Calculated properties

Crystal  Space group  Case  Functional  Remark  Result
hydroxylated monoclinic ZrO<sub>2</sub>(-111) surface (4.5 bridging OH/nm²)  -  O atom (bonded to H and S; donating an H bond to O) of intact adsorbed MeSO3H, coverage 0.75 per nm²  PBEsol ΔSCF on r²SCAN+rVV10 geometries  not checked against measurements; at best metastable, as a reacted form is lower; a bond of the surface opens  core-level O 1s binding-energy shift (relative to O bonded to H and S in gaseous MeSO3H) -2.46 eV
SiO<sub>2</sub>/4H-SiC structure (polar faces) after nitridation  -  O atom (bonded to 3 Si at 1.76 to 1.79 Å; 4.5 Å from the defect's centre; 5.4 Å into the amorphous SiO2 from the interface at the Si face (0001) of 4H-SiC) at an O vacancy (charge +2; 2.3 Å into the amorphous SiO2 from the interface at the C face (000-1) of 4H-SiC) in a stack  HSE06 ΔSCF  atoms' shifts narrowly missed their lab check; one small model of the interface; not converged with the cell's size  O 1s chemical shift relative to the same atom in the absence of the defect 3.59 eV
SiO<sub>2</sub>-on-silicon system with (110) substrate orientation  -  O atom (bonded to 1 B at 1.36 Å and 1 Si at 1.62 Å with an angle of 130°; bonded to the added B; 5.2 Å into the amorphous SiO2 from the interface) at a Si dangling bond (backed by three O) with B in place of the Si (charge 0; 4.1 Å into the amorphous SiO2 from the interface) in a stack  r²SCAN ΔSCF on HSE06 geometries  atoms' shifts narrowly missed their lab check; one small model of the interface  ΔBE(O 1s) vs. the interior mean of defect-free amorphous SiO<sub>2</sub> 0.12 eV
interface model of monoclinic HfO<sub>2</sub>(001) on a-SiO<sub>2</sub>  -  O atom (bonded to 3 Hf at 2.01 to 2.09 Å; 2.4 Å from the defect's centre; 3.3 Å into the monoclinic HfO2 from the interface) at an O vacancy (charge 0; 2.5 Å into the monoclinic HfO2 from the interface) in a stack  PBEsol ΔSCF on HSE06 geometries  atoms' shifts narrowly missed their lab check; one small model of the interface  O 1s XPS chemical shift from the mean line inside the monoclinic HfO<sub>2</sub> layer of the defect-free stack -0.20 eV; O 1s core-level shift in the initial-state approximation, referenced to the average over interior sites of defect-free m-HfO<sub>2</sub> -0.17 eV; final-state binding-energy shift ΔE<sub>final</sub> of O 1s w.r.t. the interior average of pristine monoclinic-phase HfO<sub>2</sub> -0.03 eV
clean anatase TiO<sub>2</sub>(101) surface  -  O atom (bonded to H and O, and to Ti of the surface; donating an H bond to O) of intact adsorbed H2O2, coverage 0.86 per nm²  HSE06 ΔSCF on r²SCAN+rVV10 geometries  not checked against measurements; less sure, as electrons probably drifted into a level that the hole pulls down  O 1s BE shift (ref. O bound to H and O in H<sub>2</sub>O<sub>2</sub> gas) -0.91 eV
pristine monoclinic HfO<sub>2</sub>(001)  -  O atom (in C2H5O; bonded to C, and to 2 Hf of the surface) of reacted Si(OEt)4 (split into C6H15O3Si (on Hf and O) and C2H5O (on Hf)), coverage 0.95 per nm²  HSE06 ΔSCF on r²SCAN+rVV10 geometries  not checked against measurements; the surface is metastable, as it has a lower form; other products may be lower  ΔBE(O 1s) vs. O bonded to C and Si in TEOS(g) -0.47 eV
Hf<sub>0.5</sub>Zr<sub>0.5</sub>O<sub>2</sub>/SiO<sub>2</sub> bilayer on (001) silicon  -  O atom (bonded to 1 Hf at 2.01 Å and 2 Zr at 2.18 to 2.20 Å; 2.7 Å from the defect's centre; 1.9 Å into the amorphous Hf0.5Zr0.5O2 from the SiO2/Hf0.5Zr0.5O2 interface nearest the channel's lower face) at an O vacancy (charge 0; 2.8 Å into the amorphous Hf0.5Zr0.5O2 from the SiO2/Hf0.5Zr0.5O2 interface nearest the channel's lower face) in a stack  HSE06 ΔSCF  atoms' shifts narrowly missed their lab check; one small model of the interface; includes this model's interface dipole  ΔBE of O 1s (reference: mean line inside the a-SiO<sub>2</sub> on top of the channel, defect absent) -1.86 eV
amorphous Al2O3 on amorphous SiO2  -  O atom (bonded to 2 Al at 1.68 to 1.74 Å with an angle of 125°; 2.1 Å from the defect's centre; 1.7 Å into the amorphous Al2O3 from the interface) at an O vacancy (charge +2; 0.5 Å into the amorphous Al2O3 from the interface) in a stack  PBEsol ΔSCF on HSE06 geometries  atoms' shifts narrowly missed their lab check; one small model of the interface; includes a wider rearrangement of the stack  ΔBE(O 1s) vs. the interior mean of defect-free amorphous Al<sub>2</sub>O<sub>3</sub> -0.96 eV; ΔE<sub>init</sub>(O 1s) relative to the mean binding energy inside defect-free a-Al<sub>2</sub>O<sub>3</sub> -0.85 eV; ΔBE(O 1s), final-state component, w.r.t. avg. BE inside defect-free a-Al<sub>2</sub>O<sub>3</sub> -0.11 eV
α-cristobalite SiO<sub>2</sub>(101) with 4.9 Q³ silanols/nm²  -  O atom (in C4H12NO3Si; bonded to 2 O) of the adsorbed product of the step O-SiH2(NEt2)* + O3 → O-SiH(NEt2)(OOOH)* (earlier: SiH2(NEt2)2 binds at O-H and loses NEt2 as HNEt2), coverage 0.61 per nm²  PBEsol ΔSCF on r²SCAN+rVV10 geometries  not checked against measurements; the product may have lower forms; less sure, as electrons probably drifted into a level that the hole pulls down  ΔBE(O 1s) relative to the O atom bonded to 2 O atoms in O<sub>3</sub>(g) -6.26 eV
SiO<sub>2</sub> on strain-relaxed Si<sub>0.75</sub>Ge<sub>0.25</sub>(001)  -  O atom (bonded to 2 Si at 1.60 to 1.63 Å with an angle of 133°; 3.3 Å from the defect's centre; 1.3 Å into the amorphous SiO2 from the interface) at a Ge dangling bond (backed by three Si) (charge 0; spin moment 1 μB; 0.6 Å into the Si0.75Ge0.25 from the interface) in a stack  HSE06 ΔSCF  atoms' shifts narrowly missed their lab check; one small model of the interface; the alloy is an ordered stand-in; the mean of any spin-split line  O 1s chemical shift relative to the same atom in the absence of the defect -0.04 eV
amorphous form of In<sub>2</sub>O<sub>3</sub>  -  O atom (neighbours In at 2.15 Å (which has 5 O), In at 2.16 Å (5 O), In at 2.27 Å (4 O), In at 2.33 Å (6 O); 2.94 Å from the defect) at an O vacancy (charge 0; the missing O was bonded to 3 In; nearest metals In at 1.9 Å, In at 2.0 Å, In at 2.3 Å, In at 2.5 Å and In at 3.4 Å)  LAK ΔSCF on r²SCAN geometries  not checked against measurements; a learned potential made the glass; it may ionize in a larger cell; includes a lasting rearrangement of the glass  E<sub>B</sub>(O 1s) − ⟨E<sub>B</sub>(O 1s, defect-free film)⟩ 0.17 eV
a-InGaZnO (In:Ga:Zn = 1:4:1)  -  O atom (of a hydroxyl; neighbours Ga at 1.90 Å (which has 4 O), Ga at 2.05 Å (5 O); H at 0.984 Å; 0.98 Å from the defect) at interstitial H (charge +1; as a hydroxyl; nearest metals Ga at 2.4 Å, Ga at 2.4 Å, Ga at 2.8 Å, Zn at 3.0 Å and Ga at 3.1 Å)  HSE06 ΔSCF on r²SCAN geometries  a learned potential made the glass; without the cell's charged background, about 0.2 eV higher per unit of positive charge  E<sub>B</sub>(O 1s) − ⟨E<sub>B</sub>(O 1s, defect-free film)⟩ 1.82 eV
orthorhombic Hf<sub>0.5</sub>Zr<sub>0.5</sub>O<sub>2</sub>(100) slab supported on non-crystalline SiO<sub>2</sub>  -  O atom (bonded to 2 Si at 1.65 to 1.86 Å, 1 La at 2.46 Å and 1 Hf at 2.58 Å; bonded to the added La; 0.5 Å into the amorphous SiO2 from the interface) at an O vacancy with 2 La in place of Hf and Zr beside it (charge -2; 0.8 Å into the orthorhombic Hf0.5Zr0.5O2 from the interface) in a stack  HSE06 ΔSCF  atoms' shifts narrowly missed their lab check; one small model of the interface; the alloy is an ordered stand-in; includes this model's interface dipole  O 1s core-level binding-energy shift relative to the mean line inside the defect-free orthorhombic Hf<sub>0.5</sub>Zr<sub>0.5</sub>O<sub>2</sub> 0.84 eV
amorphous InGaZnO4 of low density (4.75 g/cm³)  -  O atom (neighbours In at 2.08 Å (which has 4 O), In at 2.09 Å (5 O), In at 2.13 Å (3 O); 2.43 Å from the defect) at an O vacancy (charge 0; the missing O was bonded to 2 In and 1 Ga; nearest metals In at 1.5 Å, Ga at 1.7 Å, Zn at 2.5 Å, In at 2.7 Å and Ga at 3.0 Å)  LAK ΔSCF on r²SCAN geometries  not checked against measurements; a learned potential made the glass; includes a lasting rearrangement of the glass  E<sub>B</sub>(O 1s) − ⟨E<sub>B</sub>(O 1s, defect-free film)⟩ -0.14 eV
a-InGaZnO (In:Ga:Zn = 5:1:6)  -  hydroxyl's O at an O vacancy holding two H (charge +2)  r²SCAN ΔSCF  a learned potential made the glass; without the cell's charged background, about 0.2 eV higher per unit of positive charge; some sites include a lasting rearrangement of the glass  average O 1s binding energy shift of 7 sites with respect to the O average in the defect-free film 1.32 eV; lowest O 1s core-level shift among 7 sites, relative to the mean O 1s binding energy of the defect-free film 0.90 eV; maximum ΔE<sub>B</sub>(O 1s) over 7 sites, referenced to the mean for O in the defect-free film 1.71 eV
Al<sub>2</sub>O<sub>3</sub>/GaN(0001)  -  O atom (bonded to 1 H at 1.00 Å, 1 Al at 1.84 Å and 1 Ga at 1.93 Å; bonded to the added H; 0.8 Å into the amorphous Al2O3 from the interface at the Ga face (0001) of GaN) at an O vacancy with added 2 H (charge +4; 1.7 Å into the amorphous Al2O3 from the interface at the Ga face (0001) of GaN) in a stack  HSE06 ΔSCF  atoms' shifts narrowly missed their lab check; one small model of the interface; the glass has partly ordered; includes a wider rearrangement of the stack; the passivant doesn't stay bonded at the defect  O 1s chemical shift relative to the same atom in the absence of the defect 3.23 eV
amorphous ZrO<sub>2</sub>/amorphous Al<sub>2</sub>O<sub>3</sub> heterostructure  -  O atom (bonded to 3 Zr at 2.12 to 2.26 Å; 4.5 Å from the defect's centre; 3.6 Å into the amorphous ZrO2 from the other interface) at an O vacancy (charge +2; 4.1 Å into the amorphous ZrO2 from the interface) in a stack  PBEsol ΔSCF on HSE06 geometries  atoms' shifts narrowly missed their lab check; one small model of the interface; includes a wider rearrangement of the stack  ΔBE(O 1s) vs. the interior mean of defect-free amorphous ZrO<sub>2</sub> 0.06 eV; ΔE<sub>init</sub>(O 1s) relative to the mean binding energy inside defect-free a-ZrO<sub>2</sub> 0.19 eV; ΔBE(O 1s), final-state component, w.r.t. avg. BE inside defect-free a-ZrO<sub>2</sub> -0.13 eV
(0001) face of hexagonal-phase La<sub>2</sub>O<sub>3</sub> after hydroxylation, with OH at an areal density of 10.0 nm⁻²  -  surface O atom (bonded to H and 3 La; 0.2 Å below the adsorbate-free surface's top heavy atom) beside reacted SiHCl3 (split into Cl2HSi (on O) and Cl (on La)), coverage 0.83 per nm²  PBEsol ΔSCF on r²SCAN+rVV10 geometries  its lab check passed, but had no case like this; one of several forms of this termination; the surface is metastable, as it has a lower form; the substrate's O line converged slowly; other products may be lower; a little less sure, as it converged slowly  XPS chemical shift of O 1s from the substrate component 1.77 eV
a-InGaZnO (In:Ga:Zn = 4:1:1)  -  hydroxyl's O at interstitial H (charge +1)  LAK ΔSCF on r²SCAN geometries  a learned potential made the glass; without the cell's charged background, about 0.2 eV higher per unit of positive charge; some sites aren't minima in HSE06; some sites include a lasting rearrangement of the glass  average O 1s binding energy shift of 30 sites with respect to the O average in the defect-free film 1.69 eV; lowest O 1s core-level shift among 30 sites, relative to the mean O 1s binding energy of the defect-free film 0.95 eV; maximum ΔE<sub>B</sub>(O 1s) over 30 sites, referenced to the mean for O in the defect-free film 2.51 eV; average O 1s chemical shift for oxygen bonded to 2 In (4 sites, relative to the mean oxygen binding energy in the defect-free film) 1.20 eV; O 1s core-level shift (CLS) from the mean O 1s binding energy of the defect-free film, averaged over the 4 sites with 2 In and 1 Ga nearest neighbours 1.78 eV; O 1s core-level shift (CLS) from the mean O 1s binding energy of the defect-free film, averaged over the 6 sites with 2 In and 1 Zn nearest neighbours 1.73 eV
a-InZnO (In:Zn = 1:2)  -  O atom (neighbours Zn at 2.00 Å (which has 4 O), In at 2.13 Å (5 O), In at 2.19 Å (6 O), In at 2.20 Å (5 O)), defect-free, quenched sample 4  HSE06 ΔSCF on r²SCAN geometries  not checked against measurements; a learned potential made the glass  E<sub>B</sub>(O 1s) − ⟨E<sub>B</sub>(O 1s, defect-free film)⟩ 0.25 eV
a-InGaZnO (In:Ga:Zn = 2:3:1)  -  O atom (of a hydroxyl; neighbours Ga at 2.01 Å (which has 5 O), In at 2.18 Å (6 O), In at 2.38 Å (6 O); H at 0.972 Å; 0.97 Å from the defect) at interstitial H (charge +1; as a hydroxyl; nearest metals Ga at 2.5 Å, In at 2.6 Å, In at 2.8 Å, In at 2.8 Å and In at 3.1 Å)  LAK ΔSCF on r²SCAN geometries  a learned potential made the glass; without the cell's charged background, about 0.2 eV higher per unit of positive charge  E<sub>B</sub>(O 1s) − ⟨E<sub>B</sub>(O 1s, defect-free film)⟩ 1.62 eV
α-tin(II) oxide  P4/nmm  pair made of the oxygen vacancy and a nitrogen dopant on an oxygen site, charge -1, atom: O with 4 Sn at 2.17 to 2.32 Å and 1 N at 2.78 Å, 2.8 Å from the defect  PBEsol ΔSCF on r²SCAN geometries  such values missed their lab check  O 1s core-electron binding energy shift (ΔCEBE) relative to the pristine lattice -0.30 eV
a-InGaZnO (In:Ga:Zn = 2:1:3)  -  O atom (neighbours Zn at 1.92 Å (which has 4 O), Zn at 2.02 Å (4 O), In at 2.16 Å (5 O), Zn at 2.16 Å (4 O); 2.25 Å from the defect) at an O vacancy (charge 0; the missing O was bonded to 3 In and 1 Zn; nearest metals In at 1.9 Å, Zn at 2.3 Å, In at 2.4 Å, In at 2.5 Å and Zn at 2.8 Å)  LAK ΔSCF on r²SCAN geometries  not checked against measurements; a learned potential made the glass; it may ionize in a larger cell  E<sub>B</sub>(O 1s) − ⟨E<sub>B</sub>(O 1s, defect-free film)⟩ -0.44 eV
amorphous In-Zn oxide (In:Zn = 2:1)  -  O atom (neighbours Zn at 1.86 Å (which has 4 O), Zn at 1.90 Å (4 O), In at 2.09 Å (6 O); 2.34 Å from the defect) at interstitial H (charge -1; as H on metal; nearest metals In at 1.9 Å, In at 2.0 Å, Zn at 2.5 Å, Zn at 2.8 Å and In at 3.0 Å)  r²SCAN ΔSCF  not checked against measurements; a learned potential made the glass; usually not the lowest form at this charge; without the cell's charged background, about 0.2 eV higher per unit of positive charge  E<sub>B</sub>(O 1s) − ⟨E<sub>B</sub>(O 1s, defect-free film)⟩ -0.60 eV